Simulation summary

gallium(III) oxide [#12], monoclinic β-gallia structure, b < c < a, β = 104°, isotropic in-plane tensile strain in (001), stress-free along the normal by DFT-PBEsol (remark: not checked against measurements; in r2SCAN an instability sets in before the peak) → ideal biaxial strength (first maximum of the true stress) 26.0 GPa, engineering strain at the ideal biaxial strength 10.5 %
non-crystalline SiO2 with 4.1 surface OH per nm², reaction O-H* + (O)2SiH(NMe2)* → (O)3SiH* + HNMe2 (later ligand exchange; following O-H* + SiH(NMe2)3 → O-SiH(NMe2)2* + HNMe2 and then O-H* + O-SiH(NMe2)2* → (O)2SiH(NMe2)* + HNMe2; the grafted Si is bonded to two O of the surface), in-plane supercell area 1.45 nm² by rev-vdW-DF2//r2SCAN+rVV10 (remark: not checked against measurements; may be largely strain; one patch of a glass that a learned potential made) → reaction energy with products at infinite separation 1.66 eV, ΔE_rxn (adsorbed products, before desorption) 0.16 eV, desorption energy E_des (gaseous product) 1.49 eV
monoclinic zirconium dioxide, Te_{O}, O sublattice position coordinated by 4 Zr atoms, mean separation 2.21 Å, total spin magnetization 0 μB (charge state +6), 1 μB (charge state +5) by HSE06 + one-dimensional multiphonon theory (remark: it has rearranged away from the named sites; one charge is never the lowest (negative U); an unsure charge correction; one vibration describes it poorly; the host also self-traps holes; the repulsion is overstated; such values missed their lab check badly, and real capture can be far faster) → direct multiphonon hole capture cross-section at 300 K, charge state +5 2.3e-23 cm², direct multiphonon hole capture cross-section at 450 K, charge state +5 4.8e-22 cm², hole trapping coefficient at 300 K via direct multiphonon emission, trap charge state +5 prior to capture 1.5e-16 cm³/s, local Arrhenius activation energy of the cross-section for capturing a hole at charge +5, near 300 K 0.21 eV
bare Ru(0001) slab, reaction Ru(tmm)(CO)3 → Ru(tmm)(CO)2* + CO* (Ru(tmm)(CO)3 = tricarbonyl(trimethylenemethane)ruthenium) at a full inhibitor layer of 1,2,4-triazole (bound by triazole → C2H3N3*; 3.8 per nm²), in-plane cell area 1.57 nm² by rev-vdW-DF2//r2SCAN+rVV10 (remark: not checked against measurements; an unconfirmed saddle; the inhibitors move aside, over an unknown barrier) → energy of the transition state with respect to the separated reactants 0.46 eV, activation barrier relative to the adsorbed state 1.03 eV, TS energy on the inhibited surface relative to that on the uninhibited surface, each at its best site 3.79 eV
low-density a-InGaZnO4 model with ρ = 5.53 g·cm⁻³, O atom (bonded to 2 In, 1 Ga and 1 Zn; 2.43 Å from the defect) at interstitial H (charge -1; as H on metal; nearest metals Zn at 1.8 Å, In at 1.9 Å, Zn at 2.5 Å, Ga at 2.8 Å and In at 3.1 Å) by DFT-r2SCAN (remark: not checked against measurements; a learned potential made the glass; usually not the lowest form at this charge; without the cell's charged background, about 0.2 eV higher per unit of positive charge; with the core hole its sign may differ) → initial-state ΔBE(O 1s) vs. the O mean in the defect-free film 0.01 eV, initial-state oxygen 1s core-electron binding energy minus that of the same atom without the defect -0.49 eV
vacuum-separated HfO2 (110) slab containing 6 cation planes and constructed from the tetragonal structure (space group P42/nmc), 3.6 × 3.6 × 5.2 Å cell setting, +1.5% equibiaxial strain, adsorbate-free, no symmetry breaking allowed by HSE06 on r2SCAN+rVV10 geometries (remark: not checked against measurements; keeps its phase only while its symmetry is held; the k-mesh can miss a band edge) → mean IE of the two faces 8.00 eV, mean electron affinity of the two faces 3.10 eV, theoretical band gap Eg (counting any surface states) 4.90 eV
Cu(111) (clean), band of the bend of CH bonded to two C (mixed with the bend of CH bonded to two C and Cu; the 6th highest in wavenumber of 8 such; one mode per cell) at the reacting site after the step aniline → NHPh* + H* (aniline dissociates at a bond to H), 0.9 nm² per periodic cell by r2SCAN+rVV10 (remark: such values missed their lab check in r2SCAN+rVV10; the product may have lower forms) → harmonic vibrational wavenumber ν̃ 872 cm-1
a 3-atom W cluster on Si(111), with one CH3 on each top Si atom, lowest form found, unreacted with the surface by rev-vdW-DF2 (remark: the same calculation in r2SCAN+rVV10 missed its lab check; may include a change of the surface itself; rests on an intact structure that is metastable against reacting with the surface; the flat form isn't level) → energy gain per atom on clustering of isolated adatoms (positive if clustering is favourable) 3.50 eV, E_(N−1) + E1 − EN (adsorbed clusters and isolated adatom) 5.34 eV, ΔE per atom relative to bulk metal 4.97 eV, cohesive energy per atom of the adsorbed cluster, including its bonding to the surface, vs. free atoms (positive = bound) 3.76 eV